crystal; space group; case; measured; functional; vacuum work function [eV]
W2MoSi6; C222; (001) surface, 13.3 Å film; -; vdW-DF; 4.20
half-Heusler SnAuSc; F-43m; (110) surface plane, 16.1 Å slab; -; HSE06; 4.06
BiPb; P4/mmm; (110) surface plane, 5.0 Å slab; -; PBEsol; 3.50
PdTa2Se6; C2/m; atomically thin sheet, 2 monolayers; -; r2SCAN+rVV10; 5.16
Ga3Ta2; P4/m; (100) surface plane, 16.0 Å slab; -; PBE; 4.19
Al3CuNiIr; P4mm; (110) surface plane, 8.4 Å slab; -; BLYP; 4.23
In2PSb; -; (11-20)-cut slab, ~8 Å thick, indexed on the ordered crystal's axes, outermost P replaced by N; -; HSE03; 4.50
PdNbY; I4mm; (110) surface plane, 11.4 Å slab; -; PBE; 2.97
Ge4Si3C; Cm; (010) surface, 7.5 Å film; -; SCAN; 4.64
AgCu2Sn; Pmn21; (100) surface, 4.4 Å film; -; revPBE; 4.34
TaVC2; P4/mmm; (110) surface plane, 10.9 Å slab; -; r2SCAN; 3.84
rock-salt titanium(III) nitride; -; (001) surface plane, 6.3 Å slab; TiN (Fm-3m): work function 3.74 eV; PBE; 2.72